DFT results

PBEsol ΔSCF on HSE06 geometries gives a Si atom (bonded to 1 P at 2.31 Å and 3 Si at 2.35 to 2.37 Å; bonded to the added P; 1.8 Å into the Si from the Si/SiO2 interface at the channel's lower face) at a Si dangling bond (backed by two Si and one O) with P in place of the Si (charge 0; 0.4 Å into the Si from the Si/SiO2 interface at the channel's lower face) in a stack of HfO2 on Si(001) with an interfacial SiO2 layer (remark: atoms' shifts narrowly missed their lab check; one small model of the interface; the frozen core made Si's shifts 12% too large in test molecules) a ΔEB(Si 2p) relative to the same atom in the defect-free system of 0.24 eV, an initial-state contribution to the Si 2p core-level shift relative to the same atom without the defect of 0.29 eV and a contribution of final-state screening to the silicon 2p XPS shift compared with the same atom without the defect of -0.05 eV.
r2SCAN ΔSCF on HSE06 geometries predicts that a Si atom (bonded to 1 H at 1.74 Å and 4 C at 1.89 to 1.95 Å; bonded to the added H; 4.7 Å into the 4H-SiC from the interface) at interstitial H (charge -1; 5.5 Å into the 4H-SiC from the interface) in a stack of SiO2 on 4H-SiC(1-100) (remark: atoms' shifts narrowly missed their lab check; one small model of the interface; the frozen core made Si's shifts 12% too large in test molecules) has a ΔEB(Si 2p) relative to the same atom in the defect-free system of -0.63 eV.
HSE06 ΔSCF gives a Si atom (bonded to 4 O at 1.59 to 1.64 Å; 2.2 Å from the defect's centre; 1.5 Å into the amorphous SiO2 from the interface) at an O vacancy (charge +2; 0.6 Å into the amorphous SiO2 from the interface) in a stack of orthorhombic Hf0.5Zr0.5O2(100) on amorphous SiO2 (remark: atoms' shifts narrowly missed their lab check; one small model of the interface; the alloy is an ordered stand-in; includes a wider rearrangement of the stack; atoms move off their sites; the frozen core made Si's shifts 12% too large in test molecules) a ΔEB(Si 2p) relative to the same atom in the defect-free system of 0.47 eV.
HSE06 ΔSCF predicts that a Si atom (bonded to 2 O at 1.63 to 1.66 Å and 2 Si at 2.37 to 2.43 Å; 3.8 Å from the defect's centre; 2.1 Å into the Si from the interface) at a Si vacancy (charge 0; 2.1 Å into the Si from the interface) in a stack of SiO2 on Si(001) under 1.5% biaxial tension (remark: atoms' shifts narrowly missed their lab check; one small model of the interface; atoms move off their sites; the frozen core made Si's shifts 12% too large in test molecules) has a ΔEB(Si 2p) relative to the same atom in the defect-free system of 0.91 eV.
PBEsol ΔSCF on HSE06 geometries predicts that a Si atom (bonded to 4 O at 1.58 to 1.67 Å; 2.8 Å from the defect's centre; 1.8 Å into the amorphous SiO2 from the interface) at an N vacancy with added 2 H (charge +3; 0.3 Å into the amorphous SiO2 from the interface) in a stack of SiO2 on GaN(1-100) (remark: atoms' shifts narrowly missed their lab check; one small model of the interface; atoms move off their sites; the passivant doesn't stay bonded at the defect; a lower structure may be missing; the frozen core made Si's shifts 12% too large in test molecules) has a ΔEB(Si 2p) referenced to the average line position inside the a-SiO2 layer without the defect of 0.95 eV, an initial-state part of ΔEB(Si 2p) w.r.t. the mean EB of interior sites in amorphous SiO2 with the defect absent of 1.39 eV and a final-state relaxation component of the silicon 2p photoemission shift from the average line inside the amorphous SiO2 before the defect is introduced of -0.44 eV.
LAK ΔSCF on r2SCAN geometries predicts that a Si atom (bonded to 3 O at 1.64 to 1.70 Å and 1 N at 1.74 Å; bonded to the added N; 3.0 Å into the amorphous SiO2 from the electrode's outer plane) at N on O's site (1.5 Å outside the electrode's outer plane) in a stack of Mo(110)/a-SiO2/Mo(110) (+1.8 O/nm²) (remark: atoms' shifts narrowly missed their lab check; one small model of the interface; the stack has a lower, rebuilt form; the shift's zero is unsure by a few tenths of an eV; the frozen core made Si's shifts 12% too large in test molecules) has a Si 2p core-level shift (CLS) referenced to the average binding energy 3 to 5.5 Å from the metal in amorphous SiO2 with the defect absent of -1.16 eV.
r2SCAN ΔSCF gives Si on Zr's site next to Sr on Zr's site in monoclinic ZrO2 (P21/c) (charge -2, atom: Si with 4 O at 1.61 to 1.69 Å, part of the defect) (remark: such values missed their lab check; the frozen core may make Si's shifts 10 to 20% too large) a Si 2p core-level binding energy shift relative to substitutional Si on the Zr site in charge state 0 of -0.67 eV, a Si 2p BE shift due to initial-state effects, relative to the Si-on-Zr defect at q = 0 of -0.76 eV and a final-state screening term in ΔEB(Si 2p) relative to Si_Zr(q = 0) of 0.09 eV.
r2SCAN ΔSCF on HSE06 geometries gives a Si atom (bonded to 4 O at 1.57 to 1.64 Å; bonded to the added O; 0.3 Å into the amorphous SiO2 from the interface) at interstitial O (charge -2; 1.1 Å into the amorphous HfO2 from the interface) in a stack of HfO2 on SiO2 (both amorphous) (remark: atoms' shifts narrowly missed their lab check; one small model of the interface; the frozen core made Si's shifts 12% too large in test molecules) a ΔEB(Si 2p) referenced to the average line position inside the a-SiO2 layer without the defect of -1.91 eV.